Calculated properties

Q: What does r2SCAN+U+rVV10 give for Cs$_{2}$InTiBr$_{6}$ (cesium indium titanium bromide) [C2/m, No. 12]?
A: The calculated bandgap is 1.41 eV.

Task: estimate the DFT (r2SCAN) result for the La-Sc-Al compound LaScAl$_{4}$ [R$\bar{3}$m, No. 166].
Answer: ρλ along the worst axis 21.5 ×10⁻¹⁶ Ω m²

Task: estimate the r2SCAN+U result for LiAg$_{2}$MnCl$_{6}$ (lithium silver manganese chloride) [P1, No. 1].
Answer: formation energy per atom -1.16 eV atom⁻¹

Q: What does r2SCAN+U give for BiCoRuO$_{6}$ (bismuth cobalt ruthenium oxide) [P312, No. 149] (remark: metallic, and in good metals electrons carry most of the heat)?
A: The K/μ is 1.82, the longitudinal elastic wave velocity (v$_{l}$) is 5.62 km s⁻¹, the sound velocity v$_{T}$ (shear mode) is 3.16 km s⁻¹, the average acoustic velocity is 3.52 km s⁻¹, the θ$_{Debye}$ is 463 K and the amorphous limit of the lattice thermal conductivity is 1.3 W m-1 K-1.

Task: estimate the DFT (r2SCAN) result for K$_{2}$Li$_{2}$ZrSe$_{4}$ (potassium lithium zirconium selenide) [C2/m, No. 12].
Answer: b-axis hole effective mass 0.31 m₀, m$_{h}$* (2° from a) 1.4 m₀ and effective mass of holes at 2° to the ab-plane normal 37 m₀

Task: estimate the DFT (r2SCAN) result for Na$_{4}$WO$_{5}$ (sodium tungsten oxide) [P$\bar{1}$, No. 2].
Answer: 5d orbital population per W atom (occupied states) 3.1, W 5d-band center vs. VBM (occupied states) -3.81 eV, 2p orbital population per O atom (occupied states) 5.1 and O 2p-band center vs. VBM (occupied states) -1.78 eV

Q: What does DFT (r2SCAN) give for BaY2F8 [C2/m]?
A: The shear modulus G is 37.7 GPa, the tensile modulus is 99.2 GPa, the Poisson coefficient is 0.32, the density ρ is 5.04 g/cm³, the bulk modulus under hydrostatic loading is 88.0 GPa and the universal elastic anisotropy index is 1.5.
In the lab, it shows a density of 4.97 g/cm³ (monoclinic, single crystal).

Task: estimate the r2SCAN+rVV10 result for ErRbP$_{2}$Se$_{7}$ [C2, No. 5].
Answer: electron DOS effective mass 1.1 m₀, N$_{c}$ at room temperature 3e+19 cm^-3, energy separation to the next conduction band 0.50 eV, hole effective mass 1.3 m₀, valence band DOS mass 2.5 m₀ and effective density of states in the valence band at room temperature 1e+20 cm^-3

Task: estimate the DFT (r2SCAN) result for Zr$_{3}$PtS (zirconium platinum sulfide) [Cmcm, No. 63].
Answer: unscreened Drude plasma frequency ħω_p 3.37 eV, lowest principal unscreened plasma frequency 2.92 eV, first (lowest) plasmon energy 17.42 eV, −Re(ε)/Im(ε) at a wavelength of 633 nm 0.12, solar absorptance α$_{s}$ (opaque) 42 % and daylight transmission at 10 nm thickness 24 %

Q: What does DFT (r2SCAN) give for Na2Ag2ThS4 [C2/m]?
A: The zz component of the Na electric-field-gradient tensor in its principal axis system is 0.93 ×10²¹ V/m², the η of the EFG at Na is 0.02, the unsigned quadrupole coupling constant (QCC) of Na is 2.33 MHz, the highest Na NQR frequency is 1.17 MHz, the zz component of the Ag electric-field-gradient tensor in its principal axis system is -2.67 ×10²¹ V/m² and the η of the EFG at Ag is 0.83.

Task: estimate the DFT (r2SCAN) result for Sc2PtAu [P4/mmm].
Answer: ρλ along the worst axis 8.83 ×10⁻¹⁶ Ω m²

Task: estimate the DFT (r2SCAN) result for the Ba-Pd-Al compound Ba$_{3}$Pd$_{4}$Al$_{7}$ [C2/m, No. 12].
Answer: Fermi-level DOS projected onto Ba 5d orbitals (per eV per Ba atom) 0.64, Fermi-level DOS projected onto Pd 4d orbitals (per eV per Pd atom) 0.19 and Fermi-level DOS projected onto Al 3p orbitals (per eV per Al atom) 0.46

Q: What does DFT (r2SCAN) give for YIr3P2 [C2/m]?
A: The electronic density of states N(E$_{F}$) with SO coupling is 0.21 per eV per atom and the atomization energy per atom with SOC is 5.95 eV atom⁻¹.

Q: What does r2SCAN+U give for K$_{2}$Co(SeO$_{4}$)$_{2}$·2H$_{2}$O [P$\bar{1}$, No. 2]?
A: The average volume of potassium atoms by Bader partitioning is 19.5 Å³, the average volume of cobalt atoms by Bader partitioning is 9.3 Å³, the average volume of hydrogen atoms by Bader partitioning is 1.8 Å³, the average volume of selenium atoms by Bader partitioning is 8.4 Å³ and the average volume of oxygen atoms by Bader partitioning is 16.5 Å³.

Q: What does DFT (r2SCAN) give for the Sc-Zr-Ti compound ScZr$_{3}$Ti$_{2}$ [P$\bar{6}$2m, No. 189]?
A: The shortest Zr–Ti distance is 3.07 Å and the shortest Sc–Zr distance is 3.15 Å.

Task: estimate the DFT (r2SCAN) result for Sr2Pt3Al4Si [P-4m2].
Answer: imaginary part of the interband dielectric function at 3 eV 5.6 and imaginary part of the interband dielectric function at 5 eV 6.0

Task: estimate the hybrid DFT (HSE06) result for K$_{3}$Na$_{2}$I$_{5}$ (potassium sodium iodide) [Immm, No. 71].
Answer: calculated lowest direct bandgap 4.80 eV, calculated band gap with SOC 4.46 eV and calculated minimum direct band gap with spin-orbit coupling 4.46 eV

Task: estimate the DFT (r2SCAN) result for the Zr-Pd-Pt compound ZrPd$_{6}$Pt [P4/mmm, No. 123].
Answer: formation energy per atom -0.46 eV atom⁻¹

Task: estimate the r2SCAN shifted to the HSE06 gap result for Na$_{14}$Al$_{4}$O$_{13}$ (sodium aluminum oxide) [P2$_{1}$/c, No. 14].
Answer: static index of refraction (electronic only) 1.56, ε$_{inf}$ 2.43, real refractive index (589 nm) 1.58, birefringence Δn at long wavelengths 0.016, birefringence value (Δn) at λ = 589 nm 0.018 and Abbe's number 33

Q: What does r2SCAN+rVV10 give for GeIrS$_{4}$ [C2/m, No. 12]?
A: The volume-normalized absorption cross section of a small nanosphere in water (400–700 nm) is 4.6 μm²/μm³ and the volume-normalized absorption cross section of a small nanosphere in water (700–1350 nm) is 11 μm²/μm³.

Task: estimate the r2SCAN+rVV10 result for Cs2TaI2Br4 [I4/mmm].
Answer: 5p orbital population per Cs atom (occupied states) 6.0, Cs 5p-band center vs. VBM (occupied states) -8.95 eV, 5d orbital population per Ta atom (occupied states) 3.5, 5p orbital population per I atom (occupied states) 5.4, I 5p-band center vs. VBM (occupied states) -3.01 eV and 4p orbital population per Br atom (occupied states) 5.4

Q: What does DFT (r2SCAN) give for Sc$_{8}$CO$_{3}$N$_{3}$ [R$\bar{3}$m, No. 166]?
A: The interstitial electron count per f.u. is 0.62.

Task: estimate the DFT (r2SCAN) result for PbAl2(SeO3)4 [P1].
Answer: calculated bandgap 4.33 eV

Q: What does hybrid DFT (HSE06) give for Ba3Ga3NbSi2O14 [P321]?
A: The calculated bandgap is 5.21 eV.